* gaseous ZnMePh, name: methyl(phenyl)zinc: PBE0-D3(BJ)//ωB97X-D3(BJ) (remark: not checked against measurements; the ion is at best metastable) AEA -0.24 eV, vertical detachment energy of the anion 0.54 eV